{"formula": "Ni(CH2CHCH2)Cp adsorbed on Si-terminated NiSi2(111) precovered with 7.8 Cl per nm²", "case": "1.15 nm² cell", "xc": "optB88-vdW//rev-vdW-DF2", "remark": "the same calculation in rev-vdW-DF2 missed its lab check on clean surfaces", "formation energy relative to gaseous Ni(CH2CHCH2)Cp [eV]": -0.84}
{"formula": "NiCl adsorbate on the Al/Ni-terminated NiAl(110) slab with a pre-existing Ni adlayer of 22.4 atoms nm⁻²", "case": "0.94 nm² cell", "xc": "RPBE//rev-vdW-DF2", "remark": "the same calculation in rev-vdW-DF2 missed its lab check on clean surfaces; the surface itself rearranges; the layer rearranges into a higher form than its reference, and a lower one may exist; an adsorbed state may be short-lived", "formation energy referenced to solid Ni and gas-phase HCl and H2 [eV]": -1.66, "ΔE_ads relative to the clean surface (positive = weaker adsorption) [eV]": -1.45}
{"formula": "Cl-precovered Mo(321) (7.2 Cl per nm²) with adsorbed HCOO", "case": "1.11 nm² cell", "xc": "optB88-vdW//rev-vdW-DF2", "remark": "the same calculation in rev-vdW-DF2 missed its lab check on clean surfaces", "formation energy referenced to gas-phase H2O, CH4 and H2 [eV]": 0.61, "ΔE_ads relative to the clean surface (positive = weaker adsorption) [eV]": 1.20}
{"formula": "V_O near the interfaces of a HfO2/SiO2 bilayer on Si(110)", "case": "0.1 Å into the amorphous HfO2 from interface 2, the first interface of SiO2 with HfO2, at a site bonded to 2 Hf + 1 Si, Fermi level at the VBM of Si, against O2 molecules", "xc": "HISS", "remark": "one site in one model; a nearby site is lower; a lower state of another sort isn't counted; a lower structure may be missing; not checked against measurements", "E_f (q = +2) [eV]": 5.07}
{"formula": "BF/Ir(100) adsorption system", "xc": "rev-vdW-DF2", "remark": "this method missed its lab check", "formation energy referenced to gas-phase BH3, HF and H2 [eV]": -3.67}
{"formula": "single H substituting for one O in amorphous In–Si oxide of composition In:Si = 14:1", "case": "mean over sites, Fermi level at the conduction band minimum, against ½O2 and ½H2", "xc": "r2SCAN meta-GGA", "remark": "a learned potential made the glass; not checked against measurements", "E_f (q = +1) [eV]": 2.66}
{"formula": "NiI adsorbed on Al-terminated Ni2Al3(10-11)", "xc": "r2SCAN+rVV10//rev-vdW-DF2", "remark": "the same calculation in rev-vdW-DF2 missed its lab check", "formation energy referenced to solid Ni and gas-phase HI and H2 [eV]": -2.56}
{"formula": "SiH2CH3 adsorbed on Si-terminated tetragonal MoSi2(112) precovered with 8.1 Cl per nm²", "case": "1.24 nm² cell", "xc": "rev-vdW-DF2", "remark": "this method missed its lab check on clean surfaces; the surface itself rearranges; the layer rearranges into a higher form than its reference, and a lower one may exist; an adsorbed state may be short-lived; the layer has a lower arrangement that the search missed; may include a further rebuilding of the surface", "formation energy referenced to gas-phase CH4, SiH4 and H2 [eV]": 0.51, "ΔE_ads relative to the clean surface (positive = weaker adsorption) [eV]": 1.13}
{"formula": "RhCl(CO) adsorbed on silicon-terminated RhSi(011) with the MnP structure (lattice axes b < a < c) and a precoverage of 15.2 Si per nm²", "case": "1.58 nm² cell", "xc": "optB88-vdW//rev-vdW-DF2", "remark": "the same calculation in rev-vdW-DF2 missed its lab check on clean surfaces; an adsorbed state may be short-lived", "E_form (ref. Rh(s), CH4(g), H2O(g), HCl(g), H2(g)) [eV]": -0.32}
{"formula": "silicon monovacancy near the interface of Si4O5N2 with the (001) face of silicon", "case": "1.0 Å into the Si from interface 1, at a site bonded to 1 O + 3 Si, Fermi level at the VBM of Si, against Si", "xc": "r2SCAN meta-GGA", "remark": "one site in one model; its rebonding leaves an atom further out short of a bond; not checked against measurements", "E_f (q = +2) [eV]": 3.06}
{"formula": "H_O (one H in an O vacancy) in amorphous In2O3, modelled in 150-atom cells", "case": "mean over sites, Fermi level at the conduction band minimum, against ½O2 and ½H2", "xc": "HSE06 hybrid DFT", "remark": "a learned potential made the glass; not checked against measurements", "E_f (q = +1) [eV]": 2.27}
{"formula": "Ti(HCl)(NH2)CpCl2 adsorbed on N/Ti-terminated TiN(100)", "xc": "RPBE//rev-vdW-DF2", "remark": "the same calculation in rev-vdW-DF2 missed its lab check; some starts fell apart, so it may be short-lived", "E_form (ref. Ti(s), CH4(g), HCl(g), NH3(g), H2(g)) [eV]": 2.66}
{"formula": "In_As in the vicinity of the HfO2/InAs(001) (In-terminated) interface", "case": "8.2 Å into the InAs from interface 1, the upper cation-terminated (001) face of InAs against HfO2, at a site bonded to 4 In, Fermi level at the VBM of InAs, against tetragonal In and grey As", "xc": "r2SCAN meta-GGA", "remark": "one site in one model; not converged with the cell's size; not checked against measurements", "E_f (q = +2) [eV]": 2.52}
{"formula": "interstitial H near the interface of SiO2 on relaxed Si0.25Ge0.75(001)", "case": "1.0 Å into the amorphous SiO2 from interface 2, bonded to 1 Ge + 1 Si at charge +1, bonded to 1 Si at charge -1, Fermi level at the VBM of Si0.25Ge0.75, against H2 molecules", "xc": "HISS", "remark": "one site in one model; its depth differs with its charge; not checked against measurements", "E_f (q = -1) [eV]": 2.26}
{"formula": "interstitial F in amorphous In-Ga oxide (In:Ga = 1:1)", "case": "mean over 4 sites with 3 In around the defect's anion, Fermi level at the conduction band minimum, against ½F2", "xc": "HSE06 hybrid DFT", "remark": "a learned potential made the glass; not checked against measurements", "E_f (q = -1) [eV]": -2.88}
{"formula": "Ru(CH2C(CH)CH2) adspecies on (110)-oriented RuAl ending in a mixed Al/Ru layer", "xc": "optB88-vdW//rev-vdW-DF2", "remark": "the same calculation in rev-vdW-DF2 missed its lab check", "formation energy referenced to solid Ru and gas-phase CH4 and H2 [eV]": 4.39}